Calculated properties

4H-SiC, vacancy–vacancy complex (VSi–VSi), both defects at cubic (k) sites of the Si sublattice, net magnetic moment 2 μB when the charge is 0 and 3 μB when it is -1 / DFT-HSE06 (remark: the same atoms are lower as another defect; the spin is unsure; may be a broken-symmetry spin state; such barriers missed their lab check, and real ones can be far lower) / Marcus capture barrier (hole capture at charge -1): 1.11 eV
w-AlN, substitutional Ge on the N site (GeN), M_tot = 0 μ_B at q = +5, M_tot = 1 μ_B at q = +4 / DD-r2SCAN (remark: one charge is never the lowest (negative U); an unsure charge correction; the carrier changes its orbital on the way; one vibration describes it poorly; such barriers missed their lab check, and real ones can be far lower) / Marcus capture barrier (electron capture at charge +5): 1.32 eV / classical capture barrier from the configuration-coordinate curves (hole capture at charge +4): 0.00 eV / Marcus capture barrier (hole capture at charge +4): 0.00 eV
bixbyite In2O3 [Ia-3], vacancy of O next to interstitial H, net spin 1 μB at charge +2 and 0 μB at charge +1, in a metastable form at charge +2 / HISS (remark: one charge is never the lowest (negative U); the pair isn't bound at some charges; one vibration describes it poorly; the host also self-traps holes; from an extrapolated curve; such barriers missed their lab check, and real ones can be far lower) / Marcus capture barrier (hole capture at charge +1): 0.00 eV
baddeleyite-type HfO2, substitutional Cd on the Hf site (CdHf), M_tot = 2 μ_B at q = +2, M_tot = 1 μ_B at q = +1 / HISS (remark: the same atoms are lower as another defect; the carrier changes its orbital on the way; the host also self-traps holes; such barriers missed their lab check, and real ones can be far lower) / Marcus capture barrier (hole capture at charge +1): 0.06 eV
cubic GaAs, vacancy–Si complex (VAs–SiGa), M_tot = 1 μ_B at q = +1, M_tot = 0 μ_B at q = 0 / DFT-r2SCAN (remark: one charge is never the lowest (negative U); such barriers missed their lab check, and real ones can be far lower) / Marcus capture barrier (electron capture at charge +1): 0.35 eV / classical capture barrier from the configuration-coordinate curves (hole capture at charge 0): 0.01 eV / Marcus capture barrier (hole capture at charge 0): 0.01 eV
Si-I, interstitial Cd atom (Cd_i), total magnetic moment 1 μB for q = +1 and 0 μB for q = 0, metastable configuration at q = 0 / DFT-HSE06 (remark: one charge is never the lowest (negative U); such barriers missed their lab check, and real ones can be far lower) / Marcus capture barrier (electron capture at charge +1): 1.57 eV
α-Al2O3 [R-3c], S on O's site, net spin 1 μB at charge +3 and 0 μB at charge +2, in a metastable form at charge +2 / DD-r2SCAN (remark: it has rearranged away from the named sites; one charge is never the lowest (negative U); one vibration describes it poorly; the carrier changes its orbital on the way; such barriers missed their lab check, and real ones can be far lower) / Marcus capture barrier (electron capture at charge +3): 2.37 eV
α-quartz SiO2 [P3221], vacancy–Sn complex (VO–SnSi), M_tot = 0 μ_B at q = 0, M_tot = 1 μ_B at q = -1 / DD-r2SCAN (remark: such barriers missed their lab check, and real ones can be far lower) / Marcus capture barrier (electron capture at charge 0): 0.03 eV
beta-Ga2O3 [C2/m], Li on Ga's site, on the Ga site with 6 O neighbours at a mean 2.00 Å, net spin 1 μB at charge -1 and 0 μB at charge -2, in a metastable form at charge -1 / DFT-HSE06 (remark: other motions may carry the capture; the carrier moves to other atoms on the way, and a lower barrier may exist; the host also self-traps holes; such barriers missed their lab check, and real ones can be far lower) / Marcus capture barrier (hole capture at charge -2): 0.03 eV
monoclinic ZrO2 [P21/c], substitutional Ge on the Zr site (GeZr), M_tot = 0 μ_B at q = 0, M_tot = 1 μ_B at q = -1 / DFT-r2SCAN (remark: one charge is never the lowest (negative U); the host also self-traps holes; from an extrapolated curve; such barriers missed their lab check, and real ones can be far lower) / Marcus capture barrier (hole capture at charge -1): 0.44 eV
wurtzite GaN [P63mc], K on Ga's site, net spin 0 μB at charge +2 and 1 μB at charge +1 / DFT-r2SCAN (remark: the spin is unsure; may be a broken-symmetry spin state; one charge would lose its carrier to a band; from an extrapolated curve; such barriers missed their lab check, and real ones can be far lower) / Marcus capture barrier (hole capture at charge +1): 0.19 eV
HfZrO4 [Pc], substitutional Co on the Hf site (CoHf), total magnetic moment 4 μB for q = +1 and 5 μB for q = 0, metastable configuration at q = +1 / DFT-r2SCAN (remark: the same atoms are lower as another defect; may be a broken-symmetry spin state; a lower electronic state was found; the spin is unsure; the host also self-traps holes; from an extrapolated curve; such barriers missed their lab check, and real ones can be far lower) / Marcus capture barrier (hole capture at charge 0): 0.11 eV
β-Si3N4 [P63/m], interstitial H, net spin 1 μB at charge 0 and 0 μB at charge -1, in a metastable form at charge -1 / HISS (remark: one charge is never the lowest (negative U); other motions may carry the capture; one vibration describes it poorly; such barriers missed their lab check, and real ones can be far lower) / Marcus capture barrier (electron capture at charge 0): 0.18 eV
zinc-blende SiGe [F-43m], C on Si's site next to a vacancy of Si, an ordered alloy, net spin 1 μB at charge +1 and 0 μB at charge 0 / DFT-HSE06 (remark: the same atoms are lower as another defect; the spin is unsure; may be a broken-symmetry spin state; such barriers missed their lab check, and real ones can be far lower) / Marcus capture barrier (electron capture at charge +1): 1.58 eV / classical capture barrier from the configuration-coordinate curves (hole capture at charge 0): 0.00 eV / Marcus capture barrier (hole capture at charge 0): 0.00 eV
C [Fd-3m], substitutional Al (AlC), M_tot = 2 μ_B at q = +1, M_tot = 1 μ_B at q = 0 / DFT-HSE06 (remark: from an extrapolated curve; such barriers missed their lab check, and real ones can be far lower) / Marcus capture barrier (hole capture at charge 0): 0.02 eV
InGaZnO4 [P2/m], interstitial N, with its cations ordered, net spin 0 μB at charge +5 and 1 μB at charge +4 / DFT-r2SCAN (remark: one charge is never the lowest (negative U); an unsure charge correction; the carrier changes its orbital on the way; one charge would lose its carrier to a band; from an extrapolated curve; such barriers missed their lab check, and real ones can be far lower) / Marcus capture barrier (electron capture at charge +5): 0.19 eV / Marcus capture barrier (hole capture at charge +4): 0.79 eV
MgO [Fm-3m], S on O's site, net spin 1 μB at charge +1 and 0 μB at charge 0 / DFT-HSE06 (remark: the carrier changes its orbital on the way; such barriers missed their lab check, and real ones can be far lower) / Marcus capture barrier (hole capture at charge 0): 0.03 eV
wurtzite ZnO [P63mc], substitutional N on the O site (NO), M_tot = 2 μ_B at q = +1, M_tot = 1 μ_B at q = 0 / DFT-HSE06 (remark: one charge is never the lowest (negative U); such barriers missed their lab check, and real ones can be far lower) / Marcus capture barrier (electron capture at charge +1): 0.81 eV / classical capture barrier from the configuration-coordinate curves (hole capture at charge 0): 0.03 eV / Marcus capture barrier (hole capture at charge 0): 0.04 eV
diamond-cubic Ge [Fd-3m], vacancy of Ge next to interstitial F, net spin 1 μB at charge 0 and 2 μB at charge -1 / DFT-HSE06 (remark: the spin is unsure; such barriers missed their lab check, and real ones can be far lower) / Marcus capture barrier (electron capture at charge 0): 0.30 eV / Marcus capture barrier (hole capture at charge -1): 0.09 eV